First-principles data

Crystal	Symmetry	Method	Remark	Formation energy [eV per atom]
Ta2NiAl3	P63/mmc, No. 194	r²SCAN	-	-0.53
Co3AlGa2	P-3m1, No. 164	LDA	doubtful: it includes the strain energy of another functional's geometry	-0.48
BaSrZnMoO6	F-43m	GGA-PBEsol	-	-2.46
KMg4P3	R-3m	r²SCAN	-	-0.79
MgZnTh2N4	Pmm2, No. 25	GGA-PBEsol	-	-1.16
V3ZnCu	I4mm, No. 107	LDA	-	0.00
LuLaO2	R-3m, No. 166	vdW-DF-C09	doubtful: it includes the strain energy of another functional's geometry	-3.19
SrAlSi2	P-3m1	r²SCAN	-	-0.37